orthorhombic Al6Ca2Sr2O13 [Fmm2] was studied in SevenNet-l3i5 (machine-learned potential), where its formation energy equals -3.03 eV atom⁻¹.
the chalcopyrite copper gallium selenide(110) surface [I-42d] (d_slab = 7.9 Å) was studied in PW91, where its ionisation energy equals 5.11 eV.
Au incorporated on the Pt sublattice (AuPt) in cubic PtTiSi [F-43m] (sublattice concentration 1/8) was studied in DFT (PBE), where its length of lattice vector a equals 5.912 Å, its average distance from the impurity site to the 8 nearest atoms equals 2.603 Å and its change in cell volume per atom equals 0.788 %.
A sheet of Bi2Se2Te was studied in rSCAN, where its conduction band minimum below the vacuum level equals 4.89 eV.
Within DFT (PBEsol), Ge2NPO [Cc] is found to have a CBM effective mass of 0.26 mₑ.
tetragonal ZnCdO2 [P4/mmm] was studied in DFT (PBEsol), where its electronic density of states near the Fermi level (within about 0.4 eV) equals 0.043 states/eV per atom.
A neutral Y-on-Ga antisite (YGa) (7-fold site) in hexagonal Ga4YLi [P-6m2] (vs. pure elements, 36 atoms/cell) was studied in MACE-MPA-0 (machine-learned potential), where its ΔE_f equals 1.50 eV.
orthorhombic PdCo3 [Pmmm] was studied in MACE-MPA-0 (machine-learned potential), where its compression modulus equals 179 GPa.
the orthorhombic Si3GeSn2(100) surface [Imm2] (H-terminated 6.2 Å slab) was studied in DFT (PBE), where its ionisation energy equals 4.53 eV.
A film, in (100) orientation, of iron carbide (thickness ~8 Å, Os replacing the outermost Fe atoms) was studied in PW91 (remark: doubtful), where its work function equals 5.28 eV.
Within DFT (LDA), the monoclinic ZnCd3S2Se2(010) surface [Cm] (d_slab = 8.4 Å) (remark: doubtful: it includes the strain energy of another functional's geometry) is found to have a surface formation energy of 0.44 J/m².
Within DFT (LDA), Si3Ge5 [P1] is found to have a mean atomic volume of 19.6 Å3/atom.
Within optB88-vdW, 2H-NbS2 [P63/mmc] is found to have a mean atomic volume of 20.0 Å3/atom.
the rhombohedral Al3Ga2Sb5(11-20) surface [R3m] (d_slab = 8.8 Å) was studied in DFT (PBE), where its surface formation energy equals 0.49 J/m².
orthorhombic NbTaAsP [Imm2] was studied in PW91, where its electronic density of states near the Fermi level (within about 0.4 eV) equals 0.242 states/eV per atom.
Within PET-MAD-S 1.6 (machine-learned potential), rhombohedral Sn3Ge3C2 [R3m] is found to have a maximum zone-centre vibrational frequency of the computational cell of 885.4 cm-1.
the zinc-blende niobium mononitride(110) surface (d_slab = 10.1 Å) was studied in DFT (LDA) (remark: doubtful: it includes the strain energy of another functional's geometry), where its surface formation energy equals 1.47 J/m².
GeSi3O8 [C2] was studied in DFT (PBE), where its computed energy gap equals 4.85 eV.
Within DFT (PBE), the (110) surface plane of sellaite (magnesium fluoride) (d_slab = 13.1 Å) is found to have a conduction band minimum below the vacuum level of 2.85 eV.
Within PBE+D3(BJ), a neutral Ga-on-In antisite (GaIn) in rhombohedral GaInS2 [R3m] (28-atom supercell) is found to have a computed largest energy gap near the Fermi level of 0.979 eV and a computed E_gap (HOMO-LUMO) of 0.979 eV.
Within DFT (PBE), the orthorhombic AlFeF5(100) surface [Immm] (d_slab = 3.6 Å) is found to have a surface formation energy of 0.40 J/m².
cubic WMo3O12 [Im-3m] was studied in DFT (r2SCAN) (remark: doubtful: the cell and its end members may not have kept one structure), where its alloy formation enthalpy from the Pm-3m parent compounds WO3 and MoO3 equals 1.102 meV per atom.
Al incorporated on the Ge sublattice (AlGe) (site 2 of 5) in tetragonal Ge4Si [I-4m2] (dopant: Al, 12.5%) was studied in DFT (PBE), where its computed E_gap (HOMO-LUMO) equals 0.000 eV.
Within DFT (r2SCAN), the (0001) surface of Sc2O3 [R-3c] (7.2 Å film) is found to have a conduction band minimum below the vacuum level of 3.37 eV.